Simulation summary

Measurements on Pb3O4 (P42/mbc) find a band gap of 2.25 eV (red lead). Calculations on Pb3O4 [P42/mbc] with TASK yield a theoretical max. energy gap near EF of 2.041 eV and a theoretical energy of the lowest unoccupied state relative to the highest occupied state of 2.041 eV.